{"formula": "LaRhPdSbAs", "case": "(100) film, film thickness ~9 Å, plane indexed on the ordered lattice", "xc": "HSE03", "work function Φ [eV]": 4.2}
{"formula": "V3C(010)", "sg": "No. 62", "case": "t_film = 13.1 Å", "xc": "DFT-PBEsol", "work function Φ [eV]": 4.0}
{"formula": "ordered InP0.4Sb0.6", "case": "(010) film, thickness: approx. 9 Å, indexing: ordered cell, substitution: Al for outermost In", "xc": "DFT-PBEsol", "work function Φ [eV]": 4.5}
{"formula": "TaRu2Ge", "case": "(100) film, thickness: approx. 8 Å, indexing: ordered cell, substitution: Cu for outermost Ru", "xc": "DFT (LDA)", "work function Φ [eV]": 4.6}
{"formula": "La2Ni3Si2", "case": "(001) film, thickness: approx. 12 Å, indexing: ordered cell, substitution: Pt for outermost Ni", "xc": "optB88-vdW", "work function Φ [eV]": 4.4}
{"formula": "Pt6Ni5Al(100)", "sg": "No. 12", "case": "t_film = 19.4 Å", "xc": "DFT-PBEsol", "work function Φ [eV]": 5.4}
{"formula": "trirutile WV2O6(001)", "case": "t_film = 17.2 Å", "xc": "DFT-r2SCAN", "remark": "doubtful: the cells may differ in a second way, such as a distortion that only some of them made, so their differences needn't come from the stated change", "work function Φ [eV]": 3.9}
{"formula": "Sr4S3(10-11)", "sg": "No. 166", "case": "t_film = 10.9 Å", "xc": "DFT-HSE06", "work function Φ [eV]": 3.4}